First-principles data

| Compound | Symmetry | Case | Theory | Remark | Result | experiment |
|---|---|---|---|---|---|---|
| rhombohedral LiNbO$_3$ (11-20) | R3c, #161 | 7.7-Å-thick slab | DFT (PBE) | - | electron affinity 4.2 eV | LiNbO3 (R3c): electron affinity 1.5 eV |
| BiSeCl (010) | Pnma, #62 | 8.3-Å-thick slab | PBEsol+D3(BJ) | doubtful: it includes the strain energy of another functional's geometry | surface energy 0.6 J/m² | - |